{"compound": "Hf4TaMo3Ge4", "space_group": "Pm", "method": "MACE-MPA-0 (machine-learned potential)", "transverse wave speed c_T in a polycrystalline solid [km s⁻¹]": 2.789, "Debye temperature from elastic constants [K]": 357.9}
{"compound": "Hf4MoWSi4", "space_group": "P4/m", "method": "r2SCAN", "transverse wave speed c_T in a polycrystalline solid [km s⁻¹]": 3.311, "Debye temperature from elastic constants [K]": 428.5}